We ran optB88-vdW on PdTe₂ (Pnnm, no. 58) and found that its mean density of states in a window of roughly ±0.2 eV centred on EF is 0.555 states/eV per atom.
We ran LDA on MnFe2Al (Fm-3m) (remark: not the ground state) and found that its atomic volume is 10.6 Å^3/atom.
We ran PET-MAD-S 1.6 (machine-learned potential) on K₂GeCl₆ (I4/m, no. 87) and found that its ΔEf is -1.61 eV/atom.
We ran rVV10 on MoTeS4 (P2/m) (+3% biaxial strain in the (100) plane, other dimensions held) (remark: doubtful: it relaxed to a cell whose proportions differ from the given one's by over 8%) and found that its lowest q = 0 optical phonon frequency ν_opt (minus sign if imaginary) is 74.31 cm^-1.
We ran MACE-MPA-0 (machine-learned potential) on GaNiZnBa (R3m, no. 160) (remark: without LO-TO splitting) and found that its maximum zone-center phonon frequency (no LO-TO splitting) is 205 cm^-1.
We ran Stillinger-Weber (force field) on Cd₃SSe₂ (P3m1, no. 156) and found that its atomic volume is 26.7 Å^3/atom.
We ran r²SCAN+rVV10 on CdPb₄STe₄ (R3̄m, no. 166) (+3% uniaxial deformation along [11̄00], cell otherwise fixed) and found that its energy difference ΔE with respect to the unstrained lattice is 5.906 meV per atom and its uniaxial stress (+ tensile, − compressive) is 1.907 GPa.
We ran PBEsol on PtRuTiHfSb₂ (Cc, no. 9) and found that its atomic volume is 19.8 Å^3/atom.
When CdNaClBr₂ (P2₁/m, no. 11) is calculated with PBEsol, the atomic volume is 27.8 Å^3/atom.
When ordered HgSe₀.₅Te₀.₅ (R3m, no. 160) is calculated with rVV10 (remark: without LO-TO splitting), the maximum zone-center phonon frequency (no LO-TO splitting) is 110 cm^-1.
We ran evGW0@r²SCAN on AgCaAsS4 (I-4) and found that its calculated bandgap is 3.25 eV.
When Zr3AgZn2 (P4/mmm) (-1.6% biaxial strain in the (001) plane) is calculated with r2SCAN (remark: without LO-TO splitting), the maximum zone-center phonon frequency (no LO-TO splitting) is 189 cm^-1.
When OsSrBaH₆ (F4̄3m, no. 216) is calculated with r²SCAN+D3(BJ)-ATM, the electron band mass is 0.92 m0.
We ran HSE06+D3(BJ) on AuAgBr₂Cl₂ (P1̄, no. 2) (under biaxial strain of -4.5% in the (001) plane) and found that its calculated bandgap is 1.34 eV.
We ran r²SCAN+SOC on GeSi₈C (R3m, no. 160) and found that its mean density of states in a window of roughly ±0.2 eV centred on EF is 0.035 states/eV per atom.
When CoSr₂O₂Cl₂ (I4/mmm, no. 139) is calculated with PBEsol, the total magnetic moment per atom is 0.32 μ_B/atom.
We ran LDA on GaCuMo₂ (Pmmm, no. 47) (remark: doubtful: it includes the strain energy of another functional's geometry) and found that its ΔEf is 0.09 eV/atom.
When CaMnSiCO6 (R3) is calculated with PBEsol, the aggregate compressional wave velocity VP is 6.224 km/s, the transverse wave speed cT in a polycrystalline solid is 2.996 km/s and the Debye temperature from elastic wave velocities is 439.9 K.
When ordered In₀.₅Al₀.₅P₀.₂₅As₀.₇₅ (R3m, no. 160) is calculated with r²SCAN+D3(BJ)-ATM, the atomic volume is 24.7 Å^3/atom.
We ran PBEsol on ordered In₀.₈Al₀.₂Sb (R3m, no. 160) and found that its single-crystal elastic constant C44 is 19.46 GPa, its Poisson's ratio from the Hill-averaged bulk and shear moduli is 0.288, its empirically estimated Vickers hardness is 3.309 GPa, its aggregate compressional wave velocity VP is 3.684 km/s, its transverse wave speed cT in a polycrystalline solid is 2.009 km/s and its Debye temperature from elastic wave velocities is 206.9 K.
We ran PET-OMat-S+D3(BJ) (machine-learned potential) on CsInSe2 (C2/c) and found that its ΔEf is -0.91 eV/atom.
We ran r2SCAN on CuPtRhNb (I4̄m2, no. 119) and found that its resistivity ρ at 300 K is 10.0 uOhm cm.
We ran PBEsol on GaZrSi (P6̄m2, no. 187) and found that its ΔEf is -0.42 eV/atom.
We ran r2SCAN on ordered Sr₀.₅Ca₀.₅Cu (Amm2, no. 38) and found that its electron-phonon interaction constant lambda is 0.234 and its electron mean free path at 300 K is 12.45 nm.